[MACE-MPA-0 (machine-learned potential)] Au1 Cu1 Pd1 Sn2 [P3m1]: volume = 19 Å³ per atom
[r2SCAN] TaMoNiAl [F-43m], (110) surface, 8.7 Å film: surface energy = 2.3 J/m²
[r²SCAN+SOC] SrAg6Sn2 [P4/mmm]: density of states within about 0.4 eV of the Fermi level = 0.283 states/eV per atom
[HSE06] Al4 C5 Zr2 [C2/m], Cu-for-Al substitution (Cu_Al) (site 2 of 2), 1 in 12: density of states within about 0.4 eV of the Fermi level = 0.219 states/eV per atom
[LDA] HgSe [P42/mnm], Ag substituting for Hg, 1 in 16 (remark: doubtful: it includes the strain energy of another functional's geometry): substitution energy = 0.8 eV
[r2SCAN] Co2 Mn3 [C2/c]: energy of formation = 0.4 eV per atom
[r2SCAN] (0 0 1)-oriented Mo3 Ta1 surface [P4/nmm], 12.7 Å film: surface energy = 4.0 J/m²
[HSE06] Fe3Co2Ni7 [Amm2]: density of states within about 0.4 eV of the Fermi level = 0.197 states/eV per atom, spin polarisation near the Fermi level = -3.15 %, largest spin moment on one atom = 3.391 μB
[HSE06] wurtzite-stannite Cu2CdSiS4, Ge-for-Si substitution (Ge_Si), 1 in 4: substitution energy = 1.0 eV
[r2SCAN] ordered Hf0.5Ti0.5C [Pmmn]: volume = 11 Å³ per atom
[r2SCAN] (1 1 0)-oriented C1 O1 Ti2 surface [I4_1/amd], 6.0 Å film: surface energy = 2.9 J/m²
[r2SCAN] (11-20)-oriented Hg2 U1 surface [P6/mmm], 10.1 Å film: net moment = 1.1 μB per atom
[PBEsol] Au2 Ge2 La1 Y1 [Imm2]: energy of formation = -0.9 eV per atom
[r²SCAN+rVV10] Co2Al5 [P63/mmc], Ni substituting for Co (6-fold site), 1 in 8: density of states within about 0.4 eV of the Fermi level = 0.254 states/eV per atom
[r2SCAN] Mg3 O5 Se1 Zn3 [R32]: mean electron mass = 0.22 electron masses
[PET-OMat-S (machine-learned potential)] Al3 Ba1 Cu6 Eu2 [C2/m]: shear modulus (Hill average) = 25.87 GPa, Young's modulus (Hill average) = 66.97 GPa, highest zone-centre vibration of the computed cell = 314.2 cm⁻¹, energy of mixing from BaCu2Al and EuCu2Al in the R-3m structure = 15.61 meV/atom, Poisson's ratio (Hill average) = 0.294, longitudinal speed of sound in a polycrystal = 3.863 km/s
[HSE06] (11-20)-oriented Ag2 Ca4 Ga1 Zn1 surface [R-3m], 12.8 Å film: work function = 3.1 eV
[PBEsol] Ba1 La2 Ni2 O8 Sr1 [Amm2] (remark: doubtful: the cell and its end members may not have kept one structure): energy of mixing from SrLaNiO4 and BaLaNiO4 in the Cmcm structure = 3.565 meV/atom
[PBEsol+DMFT] Fe1 Pt14 Ta1 [P4/mmm], neutral Pt vacancy (V_Pt) (site 3 of 5), 32-atom cell: largest lasting moment of a d shell in the paramagnet = 2.908 μB, largest instantaneous moment of a d shell = 3.049 μB
[r2SCAN] Ca2MnI6, Co substituting for Mn in a sheet, 1 in 4: net spin moment of the cell = 18 μB, largest spin moment on one atom = 4.666 μB
[LDA] Cl6 Sn1 Zr1 [R-3], neutral Sn antisite on the Zr site (Sn_Zr), 32-atom cell, from the pure elements (remark: doubtful: it includes the strain energy of another functional's geometry): defect formation energy = 4.5 eV
[r2SCAN] N2 Pt1 Y2 [I4/mmm], neutral N vacancy (V_N), 25-atom cell, from the pure elements: defect formation energy = 2.4 eV
[MVS] Ag1 Cu1 Pd4 [P-1]: density of states within about 0.4 eV of the Fermi level = 1.180 states/eV per atom
[HSE06] Co1 Ni1 Sn4 [R-3m] (remark: doubtful: it includes the strain energy of another functional's geometry): energy of formation = -0.1 eV per atom